Simulation summary

compound & system & method & remark & result \\
\hline
bare Ru(0001) & reaction Ru(chd)(CO)3 → Ru(chd)(CO)2* + CO* (Ru(chd)(CO)3 = tricarbonyl(1,3-cyclohexadiene)ruthenium) at a full inhibitor layer of bis(dimethylamino)dimethylsilane (bound by SiMe2(NMe2)2 → SiC6H17N2* + ½ H2; 1.9 per nm²), 1.57 nm² cell & optB88-vdW//r²SCAN+rVV10 & not checked against measurements; the inhibitors move aside, over an unknown barrier & ΔE_rxn (separated reactants → adsorbed products) -2.33 eV \\
reaction SiBr* → Br* + Si* on Si-terminated C49-TiSi2(021) (axes a < c < b) & - & r²SCAN+rVV10//rev-vdW-DF2 & not checked against measurements & reaction energy E_rxn, non-interacting separate adsorbates -0.28 eV \\
clean InN(10-10) & reaction Mg (adatom) + In (top layer) → Mg (top layer) + In (adatom) (an adatom's exchange into the top layer), 1.61 nm² cell & HSE06-D3(BJ)//r²SCAN+rVV10 & not checked against measurements & E_rxn -0.98 eV; reaction energy for forming the product at the most favourable site found -1.38 eV \\
bare Cu(111) & reaction [C4H9S]* + Hf(OtBu)4 → OtBu* + [C4H9S]Hf(OtBu)3* (Hf(OtBu)4 = tetrakis(tert-butoxo)hafnium) at a full inhibitor layer of butanethiol (bound by BuSH → C4H9S* + ½ H2; 6.1 per nm²), 1.48 nm² cell & optB88-vdW//r²SCAN+rVV10 & not checked against measurements; a product has no bond to the surface, and might desorb; a surface atom is drawn up, over an unknown barrier & ΔE_rxn (separated reactants → adsorbed products) 1.37 eV; ΔE, separated reactants → separated products 4.05 eV \\
bond-switching model of amorphous SiO2 at normal density & reaction Si-O + NH3 → Si-NH2 + H-O of one molecule with one Si-O bond, for one 1.64 Å Si–O bond selected for low product energy, attacked Si coordinated by 4 O, leaving O by 2 Si, Si–O–Si angle 143° & PBE0-D3(BJ) on r²SCAN+rVV10 geometries & the same calculation in r2SCAN+rVV10 missed its lab check on reaction energies; the glass is a bond-switching model & ΔrE relative to the infinitely separated molecule and glass, negative if exoergic -0.46 eV \\
MoO(NH)(OH)Cl* → MoO(OH)Cl* + NH* on the Mo/N-terminated β-Mo2N(001) surface & - & rev-vdW-DF2 & this method puts whole depositions too far uphill & reaction energy E_rxn, non-interacting separate adsorbates 0.28 eV \\
reaction AlH(N(CH3)2)* → Al(N(CH3)2)* + H* on Al-terminated Al3Ti(110) & - & rev-vdW-DF2 & this method puts whole depositions too far uphill & reaction energy E_rxn, non-interacting separate adsorbates 0.50 eV \\
CH3N(CH)CH2* dissociation to CH3N(C)CH2* + H* at the (110) surface of molybdenum & - & rev-vdW-DF2 & not checked against measurements & reaction energy E_rxn, non-interacting separate adsorbates -0.37 eV \\
pristine (100) surface of TiN & reaction Ru(C6H6)(chd) → Ru(chd)* + C6H6* (Ru(C6H6)(chd) = (benzene)(1,3-cyclohexadiene)ruthenium) at a full inhibitor layer of aniline (bound by aniline → C6H6N* + ½ H2; 4.5 per nm²), less one molecule per cell,, surface cell area 1.78 nm² & rev-vdW-DF2//r²SCAN+rVV10 & not checked against measurements & ΔE_rxn (separated reactants → adsorbed products) 0.42 eV \\
H-terminated Ge(001)-(2×1) & reaction Si (second layer) + Ge (top layer) → Si (top layer) + Ge (second layer) (direct exchange between the top two layers; the two bonded atoms swap places directly, with no adatom or vacancy to help), 2.56 nm² supercell & RPBE//r²SCAN+rVV10 & not checked against measurements & E_rxn -0.12 eV \\
a-Al2O3 with an OH site density of 7.2 sites/nm² & reaction C10H23OSi* + H* → C10H24OSi at a full inhibitor layer of (dimethylamino)dimethyl(octyl)silane (bound by SiMe2(nOct)(NMe2) + H* → SiC10H23* + C2H7N; 2.7 per nm²), surface cell area 1.11 nm² & ωB97M-V//r²SCAN+rVV10 & r2SCAN+rVV10 missed its lab check on layers' densities and losses; one patch of a glass that a learned potential made; the slab has a lower form & ΔE_rxn to the adsorbed products 0.27 eV; ΔE_rxn to the separated products 2.17 eV; energy required to desorb the gaseous product 1.90 eV \\
splitting of adsorbed Al(CH3CH(CH2)CH3)2F into surface-bound Al(CH3CH(CH2)CH3)2 and one fluorine adatom on the aluminum-terminated (110) face of Al3Ta & - & rev-vdW-DF2 & this method puts whole depositions too far uphill & reaction energy E_rxn, non-interacting separate adsorbates 0.68 eV \\
BHCl* dissociation to BCl* + H* at the (111) surface of nickel & - & rev-vdW-DF2 & not checked against measurements & reaction energy E_rxn, non-interacting separate adsorbates -0.41 eV \\
a-HfO2 with an OH site density of 6.7 sites/nm² & reaction HfCl4 → HfCl3* + Cl* at a full inhibitor layer of hexanethiol (bound by HexSH + OH* → C6H13S* + H2O; 4.2 per nm²), less one molecule per cell,, surface cell area 1.19 nm² & HSE06-D3(BJ)//r²SCAN+rVV10 & not checked against measurements; one patch of a glass that a learned potential made & ΔE_rxn (separated reactants → adsorbed products) -1.54 eV \\
OSG (SiCOH) with one methyl group per Si atom (modeled as Si22C22O33H66) & reaction Si-CH3 + H2O → Si-OH + CH4 of one molecule with one Si-CH3 bond, attack on Si bonded to 2 O and 2 C, cleaving one 1.85 Å bond to C that carries 3 H and 1 Si, at 111°, 111° and 113° to that bond, site chosen for low TS energy & r²SCAN on r²SCAN+rVV10 geometries & the same calculation in r2SCAN+rVV10 missed its lab check on reaction energies; the glass is a bond-switching model & E_products − E_reactants (free molecule and empty glass as reactants, byproduct removed to the gas phase) -1.27 eV \\
reaction Ir(EtCp)(chd)* + O* → Ir(EtCp)* + cyclo[CH(O)CHCH2CH2CHCH]* on Ir(111) & chd: 1,3-cyclohexadiene & optB88-vdW//rev-vdW-DF2 & this method puts whole depositions too far uphill & reaction energy E_rxn, non-interacting separate adsorbates -2.43 eV \\